When ThFe2 [Fd-3m] is calculated with PBEsol, the magnetic moment is 1.0 μB/atom. When AuCu2Sn3 [Cm] (biaxially strained by +1.5% in the (001) plane) is calculated with MACE-MPA-0 (machine-learned potential), the volume is 21 Å³/atom. We ran PBE+D3(BJ) on HfVS4 [P-6m2] (+1.6% biaxial strain in the (0001) plane, other dimensions held) and found that its magnetic moment is 0.1 μB/atom. When ordered Sn0.1Ge0.8Si0.1 [Cm] is calculated with PBEsol, the formation energy is 0.0 eV/atom. We ran LDA on a 2D form of moly disulfide (MoS2) (ε_biax = +2.4% in plane) and found that its hole mass (harmonic mean over directions) is 1.968 m_e. We ran PBEsol on Pd4Ni3 [R-3m] (non-spin-polarized) and found that its energy relative to the ferromagnetic start is 84.07 meV per Ni atom. When LuScSi2O7 [C2] is calculated with PBEsol, the volume is 12 Å³/atom. When HfVO4 [P-421m] (biaxially strained by -2% in the (001) plane) is calculated with PBEsol, the strain normal to the (001) plane is 1.470 %. We ran r2SCAN on PbCdSSe [Pmm2] and found that its theoretical band gap is 1.2 eV. We ran PBE on La2NCl3 [Ibam] (biaxially strained by +0.5% in the (001) plane) and found that its energy relative to the unstrained cell is 0.333 meV/atom and its mean in-plane stress, positive in tension is 0.422 GPa. We ran PBE on ZrSiC2 [P3m1] (P3m1 order with 25% unlike pairs) and found that its energy relative to the P63mc order is -65.11 meV/atom. When Cd5ZnTe6 [P3m1] (biaxially strained by +2.25% in the (11-20) plane) is calculated with LDA, the electron effective mass is 0.05 m_e. We ran PET-OMAD-S (machine-learned potential) on TaNbAsBi [Imm2] and found that its shear modulus (Hill average) is 63.38 GPa, its Young's modulus (Hill average) is 165.6 GPa, its Poisson's ratio (Hill average) is 0.307, its longitudinal speed of sound in a polycrystal is 4.401 km/s, its transverse speed of sound in a polycrystal is 2.324 km/s and its elastic Debye temperature is 286.2 K. We ran PW91 on Al2B2N3Sb [P3m1] and found that its density of states within about 0.2 eV of the Fermi level is 0.201 states/eV per atom. We ran r2SCAN on Ga4N2PAs [I-42m] and found that its formation energy is -0.3 eV/atom. We ran PBE on Co4MgGe [P-6m2] and found that its volume is 12 Å³/atom. We ran PBEsol on TiNb3O8 [P2/m] and found that its density of states within about 0.4 eV of the Fermi level is 0.476 states/eV per atom. When MoSTe [P-3m1] is calculated with MS2 (remark: doubtful: the gap is so narrow that the bands may be crossed or inverted), the theoretical smallest direct gap is 1.384 eV. When Ni [Fm-3m] is calculated with revPBE, the bulk modulus is 182 GPa. Experimentally, Ni (Fm-3m) has a bulk modulus of 183 GPa (fcc, polycrystal). We ran PBE on a 2D form of stannous selenide (SnSe) (remark: doubtful: the cell's symmetry or starting geometry may have kept it from a lower structure) and found that its ionization potential is 4.4 eV. When BaCaTi2O6 [Imm2] is calculated with MACE-MPA-0+D3(BJ) (machine-learned potential), the lowest optical phonon at the zone centre (negative if imaginary) is -79.53 cm⁻¹. When MgPbSSe [P3m1] is calculated with HSE06@PBE, the theoretical band gap is 1.6 eV. We ran WC on L10 AuAg and found that its volume is 17 Å³/atom. We ran PBE on PbGe [P3m1] and found that its density of states within about 0.2 eV of the Fermi level is 0.392 states/eV per atom.